Simulation summary

compound; space group; system; functional; remark; result
magnesium oxide; -; Au replacing Mg, net spin moment: 1 μB for charge +2, 2 μB for charge +1; HISS; "the spin is unsure; a lower electronic state was found; from an extrapolated curve; such barriers missed their lab check, and real ones can be far lower"; classical hole trapping barrier from configuration-coordinate potential energy curves, defect charge +1 before capture 0.01 eV
an extra Cl atom in amorphous Al60Ti40; -; in one cell, at the highest saddle of the easiest endless path, with nearby atoms Al 2.24, Ti 2.35, Ti 2.42 Å away, without zero-point energy; PBEsol on rescaled r²SCAN geometries; "not checked against measurements; a site's energy may be too low, if the glass itself settled; a most stable site has a host atom moved to another place, and a lower one may have been missed; for H in metallic glasses such barriers are mostly above the measured ones; a learned potential made the glass"; activation energy of the diffusion coefficient 2.09 eV
reaction ZrCp2Cl2* + H* → ZrCpCl2* + CpH* on Al-terminated D023-ZrAl3(110); -; -; RPBE//rev-vdW-DF2; this method puts whole depositions too far uphill; energy of reaction with all species adsorbed separately -0.02 eV
gas-phase conversion of SiH3N(CH3)2 to CH3N(CH3)SiH2PH2 via protonolysis by PH3 with release of H2; -; -; ωB97X-D3(BJ); -; "d(Si-H) for the reacting bond of reactant 1 1.49 Å; first-reactant Mayer bond order for the Si–H bond that undergoes reaction 0.95; q_Hirshfeld(Si) in the first reactant 0.34 e; length of the reacting H–P bond in the second reactant 1.42 Å; MBO of the reacting H–P bond in reactant 2 0.98"
reactant complex of the gas-phase abstraction Ti(CH3CH(CH3)O)4 + CH3 → Ti(CH3CH(CH2)O)(CH3CH(CH3)O)3 + CH4; -; doublet spin state; ωB97X-D3(BJ); -; "ΔS(298 K, 1 bar) relative to separated reactants -113.8 J/(mol K); total Hirshfeld charge of the reactant 1 fragment -0.02 e; integrated spin density on the atoms of reactant 1 0.05"
4H-silicon carbide; P63mc; Ba replacing C, polytype 4H, C h-site, defect charge +2, spin 2S = 2, no carrier-phonon scattering, orientational average; r²SCAN + T-matrix and Boltzmann transport; "this method missed its lab check on dopants that give free carriers; the defect's scattering is probably a little low; leaves out scattering by the defect's spin or reorientation"; "300 K lattice thermal conductivity at a defect density of 1E17 cm-3 425 W/m·K; phonon thermal conductivity at 300 K and a defect density of 1 × 10¹⁸ cm⁻³ 404 W/m·K; κ_lat(300 K) at a defect concentration of 1×10¹⁹ cm⁻³ 311 W/m·K; lattice thermal conductivity at 300 K for a defect concentration of 1 × 10²⁰ cm⁻³ 130 W/m·K"
In-Zn-O in the amorphous phase (In:Zn at. ratio 1:5); -; "Zn atom (with a share of the trapped electrons; neighbours O at 1.99, 2.02 and 2.05 Å; nearest metal In at 2.74 Å; 3.77 Å from the defect) at interstitial H (charge -1; as a hydroxyl; nearest metals Zn at 2.4 Å, Zn at 2.5 Å, Zn at 2.7 Å, Zn at 2.8 Å and In at 2.8 Å)"; r²SCAN; "not checked against measurements; a learned potential made the glass; it may ionize in a larger cell; metals trap two of the electrons, and in HSE06 such forms are almost never as stable as charge +1; includes a lasting rearrangement of the glass; without the cell's charged background, about 0.2 eV higher per unit of positive charge; with the core hole its sign may differ"; "initial-state Zn 1s core-level binding energy shift relative to the Zn average in the defect-free film 0.75 eV; initial-state Zn 1s core-level shift (CLS) from the same atom's binding energy in the pristine structure 0.54 eV"
ordered Hf0.5Zr0.5O2; Pc; Al–Ti defect pair (Al_Hf–Ti_Hf), alloy with ordered site occupancies, energetically preferred defect structure taken separately for each charge; r²SCAN; "its two charges lie on unlike sites or axes; not checked against measurements"; "ε(-1/-2) − Ev 3.49 eV; d(ET − EV)/dp, -1/-2 level 29 meV/GPa; ∂(E_CBM − ε(-1/-2))/∂P -16 meV/GPa"
short-circuited Au(111)/Hf0.5Zr0.5O2(001)/Au(111) capacitor with a polar Pca2_1 film; -; 8 cation planes thick, ordered alloy, fcc Au strained to fit the film, abrupt single-domain model, polarization counted from cubic fluorite, polarized from bottom to top, with one O moved from the film's outermost layer into the electrode at the bottom interface, one per 79 Å², neutral cell; r²SCAN+rVV10; "not checked against measurements; an electrode reconstructed"; "minimum vacancy–zirconium separation after structural relaxation 1.98 Å; minimum vacancy–oxygen separation after structural relaxation 2.29 Å; minimum vacancy–hafnium separation after structural relaxation 2.93 Å; minimum vacancy–gold separation after structural relaxation 1.81 Å; optimised nearest-neighbour separation of the displaced oxygen from gold 1.98 Å"
monoclinic ordered Ga0.125Al0.875N; Cm; Li replacing Ga, ordered phase of the alloy; r²SCAN with HSE06 band edges; a further charge may be stable; "max. stable charge state q 0.00 e; lowest stable defect charge state -2 e"
gallium arsenide; -; Zn–vacancy defect pair (Zn_Ga–Vac_As), spin-polarized, total moment 0 μB at charge state 0 and 1 μB at charge state -1, not the lowest-energy structure but a metastable one at charge state 0; HSE; "one charge is never the lowest (negative U); other motions may carry the capture; one vibration describes it poorly; such barriers missed their lab check, and real ones can be far lower"; Marcus barrier height for hole trapping at the defect with charge -1 0.24 eV
wurtzite (B4) ZnO with a bare (10-10) surface; -; "S atom (in SH; bonded to H, and to 2 Zn of the surface) of reacted H2S (split into SH (on Zn) and H (on O)), at a coverage of 0.75/nm²"; HSE06 ΔSCF on r²SCAN+rVV10 geometries; "its lab check passed, but had no case like this; other products may be lower"; binding energy Eb of the sulfur 2p3/2 level with respect to the vacuum level of the surface without adsorbates (calibrated to one measured line) 167.63 eV
reaction Ta(NH2)Cp(CO)3* → TaCp(CO)3* + NH2* on N-terminated ε-TaN(10-11); -; -; harmonic transition-state theory on rev-vdW-DF2; this method missed its lab check on barriers; "log₁₀ of the forward rate constant kf (s⁻¹) at 200 °C 12.7; log₁₀ of the forward rate constant kf (s⁻¹) at 300 °C 12.7; log₁₀ of the forward rate constant kf (s⁻¹) at 400 °C 12.7; log10 of the reverse reaction rate per site in s⁻¹ at unit coverages and 300 °C -3.5"
GaP (001) (2x4 mixed-dimer reconstruction, otherwise clean); -; reaction C2H5* → C2H5(g) (desorption of a radical) at a surface Ga atom, with a bare neighbouring P atom, 2.36 nm² surface cell; rev-vdW-DF2//r²SCAN+rVV10; not checked against measurements; energy of desorption 1.25 eV
theta-alumina; -; interstitial H atom, charge -1, Cs symmetry, local vibrational mode: the 3rd highest of 3, a bend or wag of H across its bonds to Al and Al; r²SCAN; -; proportion of the vibrational mode's kinetic energy localised on the hydrogen of the defect 0.92
electron-impact dissociative ionization of gaseous SeH(hmds) to neutral SeH and a rearranged hmds⁺ cation, with 2 electrons leaving; -; hmds: bis(trimethylsilyl)amido; B2GP-PLYP-D3(BJ)//ωB97X-D3(BJ); not checked against measurements; thermochemical threshold at 0 K 8.14 eV
amorphous In-Ga oxide (In:Ga = 1:5); -; "Ga atom (bonded to 4 O; 3.95 Å from the defect) at an O vacancy (charge 0; the missing O was bonded to 1 In and 2 Ga; nearest metals In at 1.8 Å, Ga at 1.8 Å, Ga at 3.0 Å, Ga at 3.1 Å and Ga at 3.5 Å)"; LAK on r²SCAN geometries; "such values missed their lab check; a learned potential made the glass"; ⁷¹Ga quadrupolar coupling constant C_Q 17.0 MHz
surface step Rh(C2H4)2(acac)* → Rh(C2H4)2* + acac* on the Rh(100) surface; -; acac: acetylacetonate; harmonic transition-state theory on RPBE//rev-vdW-DF2; DFT didn't follow the whole path; "log₁₀ of the forward rate constant kf (s⁻¹) at 200 °C 8.6; log₁₀ of the forward rate constant kf (s⁻¹) at 300 °C 9.5; log₁₀ of the forward rate constant kf (s⁻¹) at 400 °C 10.2; log10 of the reverse reaction rate per site in s⁻¹ at unit coverages and 300 °C -0.2; log10 of the reaction probability per incident gas molecule at 300 °C -9.4"
P diffusion along the Σ5 (310)[001] symmetric tilt grain boundary in fcc Ir; -; -; RPBE; the same calculation in r2SCAN missed its lab check; "energy of substitutional P relative to the lowest-energy P configuration there 0.69 eV; E(P interstitial or interstitialcy) − E(most stable P state there) 0.00 eV"
hexagonal gallium nitride; P63mc; Se substituting for N at an a-type threading edge dislocation (TED), Burgers vector 1/3⟨11-20⟩, line along [0001], glide plane (1-100), core structure: 8 ring, one defect per 10.4 Å of line; HSE06 on r²SCAN geometries; "the same calculation in r2SCAN missed its lab check in Si; the clean core has a lower form, which was corrected for; the core shifts or is rebuilt, so it depends on the defects' spacing"; "defect–dislocation binding energy at EF = EV + 0.65 eV, positive for attraction 2.85 eV; defect–dislocation binding energy at EF = EV + 2.84 eV, positive for attraction 4.32 eV"
Si3H8* dissociation to SiH3SiHSiH3* and H* on the Ni/Si-terminated NiSi(111) surface at a preadsorbed Cl coverage of 6.9 nm⁻²; -; surface cell area 1.16 nm²; harmonic transition-state theory on rev-vdW-DF2; "this method missed its lab check on clean surfaces' barriers; the layer rearranges into a higher form than its reference, and a lower one may exist; no saddle was found on the path"; log10 of the reverse reaction rate per site in s⁻¹ at unit coverages and 300 °C 5.5
bare Cu(111); -; "O atom (bonded to C and Si; one of 2 alike) of intact adsorbed SiPh(OMe)3, coverage 0.67 per nm²"; r²SCAN+rVV10; -; "d_O-C 1.42 Å; d_O-Si 1.63 Å; height relative to the topmost heavy atom of the surface before adsorption 4.6 Å"
ruthenium on the Al sublattice at the Σ5 (310)[001] symmetric tilt grain boundary in L1₂-ordered Al3Sc; -; solute coverage of 0.95 nm⁻²; r²SCAN; -; "d_min(Ru-Al) 2.45 Å; solute-induced expansion normal to the boundary (relative to the clean boundary) -0.05 Å"
reaction Cu(dmap)2* + H* → Cu(dmap)* + Hdmap* on Al/Cu-terminated η2-CuAl(001) (axes b < c < a); -; Hdmap: 1-dimethylamino-2-propanol, dmap: 1-dimethylamino-2-propoxide; rev-vdW-DF2; -; "stretched Cu-O bond length in the TS geometry (bond breaking) 2.47 Å; O···H distance in the TS geometry (bond making) 1.29 Å; ν_imag of the transition state (magnitude, slab frozen) 1331 cm⁻¹; net adsorbate charge at the transition state from Bader analysis -1.21 e; zero-point energy contribution to the forward activation barrier -0.12 eV"
Pca2_1 Hf0.5Zr0.5O2 (100) slab in vacuum (6 cation layers); -; polarization along c, layer-ordered Hf/Zr, 1×2 surface cell, clean faces, 2 Sc on Hf sites and 1 O vacancy per 51 Å², dopants in the surface cation layer on the side whose vacuum level was lower in the undoped film; one-shot HSE06 on r²SCAN+rVV10 orbitals and geometries; "not checked against measurements; the k-mesh can miss a band edge"; "ionization potential, face with the higher vacuum level before doping 8.36 eV; IE on the side of the slab with the lower vacuum level before doping 7.74 eV; electron affinity on the side that had the higher vacuum level in the undoped film 3.17 eV; electron affinity on the side that had the lower vacuum level in the undoped film 2.55 eV; computed band gap (counting any surface states) 5.19 eV"
amorphous indium gallium zinc oxide with an atomic ratio of In:Ga:Zn = 5:1:6; -; "O atom (neighbours Ga at 2.07 Å (which has 4 O), In at 2.16 Å (4 O), In at 2.18 Å (5 O), Zn at 2.18 Å (5 O); 2.15 Å from the defect) at an O vacancy (charge 0; the missing O was bonded to 2 In and 1 Ga; nearest metals In at 1.6 Å, Ga at 1.7 Å, In at 2.4 Å, Zn at 3.3 Å and In at 3.6 Å)"; r²SCAN with a full core hole; "such values missed their lab check; a learned potential made the glass; it may ionize in a larger cell"; "O K-edge XANES onset shift (same atom, with defect minus without) -0.18 eV; ΔE_centroid (O K-edge XAS, relative to the same atom without the defect) -0.42 eV"
cleavage of the Si-O bond of Si(OH)2-O by H3PO4 with H3O⁺ in aqueous solution, ring Si(OH)2O(SiH2O)2 (cluster model of strained SiO2); -; reactants plus 3 explicit H2O, preformed etchant complex conc. 1 M, associative mechanism; ωB97M-V/SMD//B3LYP-D4; this method missed its lab check; relative Gibbs energy of the post-reaction complex (25 °C, separated reactants as zero) 17.5 kJ mol⁻¹
elementary step HCHO* → CH2* + O* on the Al/Cu-terminated θ-CuAl2(101) surface; -; -; rev-vdW-DF2; not checked against measurements; energy of reaction with all species adsorbed separately -1.31 eV
Ru(0001) with 0.25 ML of O in hcp hollows, (2×2); -; "band of the bend of CH bonded to two C and Ru (mixed with the C-C stretch of CH bonded to two C and Ru; the highest in wavenumber of 7 such; 2 modes per cell) at the reacting site after the step RuCp2 → Ru(C5H5)* + C5H5*, cell area 1.0 nm²"; r²SCAN+rVV10; "not checked against measurements; the product may have lower forms"; IIR per cell (E ⊥ surface) 0.1 km/mol
FE Hf0.5Zr0.5O2(111) (Pca2_1) between (111)-oriented rhodium plates with no voltage across them; -; 6 cation planes thick, ordered alloy, fcc Rh strained to fit the film, abrupt single-domain model, polarization counted from cubic fluorite, with 1/2 O added and 1/2 H added for each outermost cation at its top interface, at the bottom electrode; r²SCAN+rVV10; "this method missed its lab check; includes any change in the interface's bonding"; "ΔΦB for electrons (P away from electrode − P toward electrode) -0.07 eV; screening length λ_eff -0.009 Å"
WSi2; I4/mmm; Ga migration by the vacancy mechanism, on Si's site, paired with a vacancy of Si; RPBE on r²SCAN geometries; "not checked against measurements; activation energies built on it missed their lab check"; "activation energy for migration within the (001) plane 0.66 eV; upper limit on the migration energy for diffusion in all three dimensions 1.29 eV; energy of the highest solute–vacancy exchange transition state above the lowest-energy solute–vacancy pair 0.38 eV"
monoclinic ZrO2; P21/c; Nb on Zr's site, charge 0, spin 1/2, about C1 symmetry, nucleus: O with 1 Nb at 2.13 Å and 3 Zr at 2.16 to 2.27 Å, 2.13 Å from the atom with the most spin; PBEsol on HSE06 geometries; the sign means little, as η is near 1; ¹⁷O quadrupolar coupling constant CQ 1.06 MHz